{"formula": "ZrSiC2", "sg": "R3m", "xc": "LDA", "directional harmonic mean hole mass ⟨1/mh*⟩⁻¹ [m₀]": 0.750}
{"formula": "InAl2As2Sb", "sg": "Cm", "xc": "PBE", "directional harmonic mean hole mass ⟨1/mh*⟩⁻¹ [m₀]": 0.117}
{"formula": "ordered Al2S1.5Se1.5", "sg": "P2/m", "xc": "LDA", "remark": "doubtful", "directional harmonic mean hole mass ⟨1/mh*⟩⁻¹ [m₀]": 0.455}
{"formula": "CsYCdSe3", "sg": "Cmcm", "case": "+2.4% shear strain between [010] and [001]", "xc": "PBEsol", "directional harmonic mean hole mass ⟨1/mh*⟩⁻¹ [m₀]": 0.443, "energy relative to the unstrained structure [meV per atom]": 0.399, "tangential stress [GPa]": 0.179}